Calculated properties

When the aqueous cleavage of the Si-Si bond of SiF3-SiF3 (a cluster model of silicon) by HF (3 further explicit waters, etchant at 1 mol/L, associative path) is calculated with ωB97M-V/SMD//B3LYP-D4 (remark: this method missed its lab check), the relative Gibbs energy of the pre-reactive complex (25 °C, separated reactants as zero) is -6.3 kJ/mol, the Gibbs free energy difference ΔG at 25 °C of transition state 1 (Si-F formation accompanied by H transfer) with respect to the sum of the isolated reactants is -3.0 kJ/mol, the ΔG of the first intermediate (adduct) vs. separated reactants at 25 °C is -35.6 kJ/mol, the Gibbs free energy change at 25 °C from the separated reactants to the second intermediate, with the bond broken and a new group bonded to the central atom is 9.2 kJ/mol and the relative free energy of the product complex (PC) at 25 °C, with the sum of the isolated reactants set to zero is -138.6 kJ/mol. We ran ωB97M-V/SMD//B3LYP-D4 on the wet chemical oxidation of the Si-Ge bond in SiGe (cluster model SiH(GeH3)2-GeH3) by aqueous H2SO5 (concerted oxidation pathway, 3 extra explicit waters, 1 mol L⁻¹ pre-associated etchant) (remark: this method missed its lab check) and found that its relative Gibbs energy of the pre-reactive complex (25 °C, separated reactants as zero) is 31.9 kJ/mol, its G_TS − G_reactants (separated reactants) for forming Si-O and Ge-O, breaking Si-Ge and O-O and transferring 2 H, at 25 °C is 142.8 kJ/mol and its relative free energy of the product complex (PC) at 25 °C, with the sum of the isolated reactants set to zero is -396.2 kJ/mol. When Si-C bond breaking by HF in the water-solvated Si(OH)3-CH3 cluster model of a low-permittivity organosilicate (cluster-continuum, 1 added explicit waters, etchant at 1 M, addition–elimination via an adduct) is calculated with ωB97M-V/SMD//B3LYP-D4 (remark: this method missed its lab check), the relative Gibbs energy of the pre-reactive complex (25 °C, separated reactants as zero) is 19.7 kJ/mol, the ΔG_TS1 relative to the sum of the isolated reactants (Si–F bond making, T = 25 °C) is 162.4 kJ/mol, the free energy ΔG of the reaction intermediate referenced to infinitely separated reactants (adduct, 25 °C) is 141.5 kJ/mol, the Gibbs free energy of TS2 (Si–C bond cleavage with H transfer) relative to the separated reactants at 25 °C is 163.1 kJ/mol and the relative free energy of the product complex (PC) at 25 °C, with the sum of the isolated reactants set to zero is -92.2 kJ/mol. We ran r2SCAN-D4/SMD//B3LYP-D4 on aqueous Si–N cleavage of the Si(OH)3-NHSi(NH2)3 cluster model of SiN_x with water as the reactant and H3PO4 as the promoter (microsolvated by 3 extra waters, 1 mol/L etchant, associative route) (remark: this method missed its lab check) and found that its relative Gibbs energy of the pre-reactive complex (25 °C, separated reactants as zero) is -32.6 kJ/mol, its ΔG_TS1 relative to the sum of the isolated reactants (Si–O bond making, T = 25 °C) is 21.8 kJ/mol, its ΔG of the first intermediate (adduct) vs. separated reactants at 25 °C is 16.8 kJ/mol, its relative Gibbs energy of the adduct INT2 (25 °C, separated reactants as zero) is 26.5 kJ/mol, its ΔG(TS3, H transfer) vs. separated reactants at 25 °C is 27.5 kJ/mol and its G_rel of the 3rd intermediate (adduct, T = 25 °C, zero at isolated reactants) is 9.1 kJ/mol. We ran DLPNO-CCSD(T)/CBS//B3LYP-D4 plus ωB97M-V/SMD solvation on the aqueous cleavage of the Ge-Si bond of GeH2F-SiH3 (a cluster model of SiGe) by F⁻ (3 further explicit waters, etchant at 1 mol/L, direct path with no adduct) (remark: this method missed its lab check) and found that its relative Gibbs energy of the pre-reactive complex (25 °C, separated reactants as zero) is 39.4 kJ/mol, its Gibbs energy of the first transition state relative to the separated reactants (Ge-F forms, Ge-O forms and Ge-Si breaks, 25 °C) is 159.5 kJ/mol, its ΔG(INT) relative to isolated reactants (bond cleaved, new group on central atom, T = 25 °C) is 152.5 kJ/mol, its ΔG‡(TS2, H transfer) measured from the separated reactants at 25 °C is 156.3 kJ/mol and its relative free energy of the product complex (PC) at 25 °C, with the sum of the isolated reactants set to zero is 3.9 kJ/mol. We ran ωB97M-V/SMD//B3LYP-D4 on Zn(OH)(H2O)2–SeH + H3O⁺(aq) (Zn–Se acid hydrolysis, ZnSe cluster model) (reactants plus 3 explicit H2O, etchant conc. 1 M, hydrolysis route) (remark: this method missed its lab check; includes the metal's uptake of water; the metal may hold too few waters) and found that its relative Gibbs energy of the pre-reactive complex (25 °C, separated reactants as zero) is -44.5 kJ/mol, its ΔG(separated reactants → TS) at 25 °C for Zn–Se rupture is 1.8 kJ/mol and its relative free energy of the product complex (PC) at 25 °C, with the sum of the isolated reactants set to zero is -18.9 kJ/mol. When the reaction GeH(GeH3)2-GeH3 + NH2O⁻ (Ge-Ge cleavage, aqueous, Ge cluster model) (direct reaction in 1 M etchant without forming an adduct, 3 extra explicit solvent waters) is calculated with ωB97M-V/C-PCM//B3LYP-D4 (remark: this method missed its lab check), the relative Gibbs energy of the pre-reactive complex (25 °C, separated reactants as zero) is 37.7 kJ/mol, the ΔG(INT) relative to isolated reactants (bond cleaved, new group on central atom, T = 25 °C) is 85.7 kJ/mol, the ΔG‡(TS2, H transfer) measured from the separated reactants at 25 °C is 127.6 kJ/mol and the relative free energy of the product complex (PC) at 25 °C, with the sum of the isolated reactants set to zero is 45.2 kJ/mol. When OH⁻ attack on a Sn(OH)3-OSn(OH)3 cluster representing SnO2 with Sn–O bond rupture in aqueous medium (reactants plus 3 explicit H2O, etchant conc. 1 M, hydrolysis route) is calculated with LC-ωPBE-D3(BJ)/SMD//B3LYP-D4 (remark: this method missed its lab check; includes the metal's uptake of water; the metal may hold too few waters; forms with a further bridge, which can be much lower, were left out), the relative Gibbs energy of the pre-reactive complex (25 °C, separated reactants as zero) is -144.2 kJ/mol, the ΔG(separated reactants → TS) at 25 °C for Sn–O rupture is -98.2 kJ/mol and the relative free energy of the product complex (PC) at 25 °C, with the sum of the isolated reactants set to zero is -100.1 kJ/mol.